Computed values

- ZrPd14Sn (space group P4/mmm), neutral palladium vacancy (site 4 of 5), periodic cell with 32 atoms: HSE06 density of states within about 0.4 eV of the Fermi energy 0.570 states/eV per atom
- Tl2CdSe2 (space group Pbam): PBEsol G_VRH 7.57 GPa, Young's modulus (Voigt–Reuss–Hill average) 19.72 GPa, ω_max(Γ) of the simulation cell 253.5 cm-1, polycrystalline Poisson's ratio ν (Hill average) 0.302, isotropic aggregate VP 1.827 km/s, transverse elastic wave velocity in the polycrystal 0.972 km/s
- MgZnVO4 (space group Imma): r2SCAN mass density 4.661 g/cm^3, average nearest-neighbor distance 1.888 Å, a-axis lattice constant 5.967 Å, lattice parameter b 6.031 Å, cell length c 8.103 Å, average bond length from Mg to its 6 closest atoms 2.078 Å
- (101)-oriented CaPd4In2 surface (space group I4/mcm), 11.6 Å thick film: r2SCAN calculated bandgap energy 0.00 eV
- rutile VO2 (space group P42/mnm), Sn substituting for V, 1 in 8: r2SCAN density of states within about 0.4 eV of the Fermi energy 0.374 states/eV per atom, spin polarization near the Fermi level 99.80 %, M_tot per cell 7 μ_B, highest spin moment of any atom 1.186 μ_B
- cobalt dioxide (CoO2), ruthenium replacing cobalt in a sheet, 1 of 12 replaced: r2SCAN WF 7.89 eV
- ZrSnTe2S2, 2D form: r2SCAN+rVV10 WF 5.57 eV
- Ca3NiIn3Ge2 (space group P-62m), (10-10) surface, 6.3 Å film: SG4 density of states within about 0.2 eV of the Fermi energy 0.950 states/eV per atom
- CsGaSe2 (space group C2/c), neutral cesium vacancy, periodic cell with 32 atoms: HSE06 calculated largest Eg near the Fermi energy 3.503 eV, calculated energy separation between the highest filled and lowest empty states 0.000 eV
- YNbIr2Sb2 (space group Pmn21), (010) surface, 9.0 Å film: rVV10 (remark: doubtful: it includes the strain energy of another functional's geometry) specific surface energy 1.42 J/m²
- half-Heusler MgPdSb, tin replacing antimony, Sn doping level: 7.69%: r2SCAN a-axis lattice constant 6.295 Å, mean dopant–neighbour distance over the 4 closest atoms 2.724 Å, ΔV/V (per-atom volumes) 0.018 %
- (010)-oriented CdZn4S3Te2 surface (space group Imm2), 8.1 Å thick film: HISS+SOC (remark: doubtful: it includes the strain energy of another functional's geometry) specific surface energy 0.34 J/m²
- Mn3Ni (space group I4/mmm): PBEsol (remark: doubtful; without LO-TO splitting) top zone-centre optical mode 292 cm-1
- Ti2NbSn (space group Fm-3m): LDA (VWN) density of states within about 0.4 eV of the Fermi energy 0.800 states/eV per atom
- Ni7PtSn8 (space group P-3m1): BEEF-vdW (remark: doubtful: it includes the strain energy of another functional's geometry) ΔE_mix vs. P63/mmc PtSn and P63/mmc NiSn 0.399 meV/atom
- YNi2Al2 (space group I4/mmm), (100) surface, 3.9 Å film: HSE12s+SOC calculated bandgap energy 0.00 eV